Computed values

Compound  Space group  System  Theory  Result
CoNiAl$_{2}$  P4/mmm, tetragonal  NM calculation  DFT-r2SCAN  formation energy -0.58 eV per atom
Li$_{5}$CuS$_{3}$  Pm, monoclinic  -  DFT-r2SCAN  magnetic moment 0.00 μB per atom
BaYbP$_{2}$O$_{6}$  P312, trigonal  U: 5, valence: 2  r2SCAN+U, with Yb²⁺ and U = 5 eV  position of the highest filled 4f level by r2SCAN+U 2.9 eV
CrWO$_{4}$  C2/m, monoclinic  -  r2SCAN+U  magnetic moment 0.00 μB per atom
Nb2Ir6B  Fm-3m  -  DFT-r2SCAN  calculated band gap 0.00 eV
CdZnNCl  Pnma, orthorhombic  -  DFT-r2SCAN  calculated least direct gap 1.97 eV
KAu$_{3}$S$_{2}$  R-3m, rhombohedral  -  r2SCAN+rVV10  magnetic moment 0.00 μB per atom
K$_{2}$BiTeO$_{6}$  Fm-3m, cubic  -  DFT-r2SCAN  density 6.05 g/cm³; cohesive energy 3.73 eV/atom; states at Fermi level 0.09 per eV per atom